We ran PBEsol on HSE06 geometries on a substitutional platinum impurity in diamond cubic silicon (charge +1, spin 1/2, about C3v symmetry, nucleus: Si with 4 Si at 2.35 to 2.37 Å, 7.79 Å from the atom with the most spin, mean of 3 alike) and found that its net spin on the atom (in its Voronoi cell) is 0.016 electrons. We ran PBEsol on HSE06 geometries on a pair made of a titanium-for-silicon substitution and the silicon vacancy in 4H-silicon carbide [P6_3mc, no. 186] (4H polytype, charge -3, spin 1/2, on the hexagonal site of Si and the quasi-cubic site of Si, about C1 symmetry, nucleus: C with 3 Si at 1.80 to 1.82 Å, 3.37 Å from the atom with the most spin) and found that its net spin on the atom (in its Voronoi cell) is 0.110 electrons. We ran DD-PBE0 on HSE06 geometries on an arsenic-for-silicon substitution in beta-silicon nitride (charge -2, spin 1/2, about C1 symmetry, nucleus: As with 2 N at 1.88 to 1.91 Å, part of the defect and with the most spin) (remark: this charge is never the stable one) and found that its net spin on the atom (in its Voronoi cell) is 0.566 electrons. When a boron-for-silicon substitution in alpha-quartz silica (charge 0, spin 1/2, about C1 symmetry, nucleus: Si with 4 O at 1.61 to 1.62 Å, 4.18 Å from the atom with the most spin) is calculated with r2SCAN on HSE06 geometries, the net spin on the atom (in its Voronoi cell) is 0.000 electrons. When a germanium–silicon divacancy in zinc-blende Si0.5Ge0.5 (an ordered alloy, charge +1, spin 1/2, about Cs symmetry, nucleus: Si with 4 Ge at 2.39 to 2.43 Å, 3.92 Å from the atom with the most spin, mean of 2 alike) is calculated with r2SCAN on HSE06 geometries, the net spin on the atom (in its Voronoi cell) is 0.012 electrons. When a pair made of nitrogen at an interstitial site and nitrogen at an interstitial site in baddeleyite-type hafnium oxide (charge -1, spin 1/2, about Ci symmetry, nucleus: Hf with 7 O at 2.09 to 2.35 Å and 2 N at 2.12 to 2.82 Å, 2.12 Å from the atom with the most spin, mean of 2 alike) is calculated with DD-PBE0 on HSE06 geometries, the net spin on the atom (in its Voronoi cell) is 0.070 electrons.